{"compound": "Li₃PSe₄ (lithium tetraselenophosphate)", "space_group": "P4̄3m", "system": "lattice parameters set to Li₃PS₄ values", "method": "HSE06", "mean distance to the nearest neighbour [Å]": 2.313, "mean distance from the Se site to its first shell of neighbours [Å]": 2.204}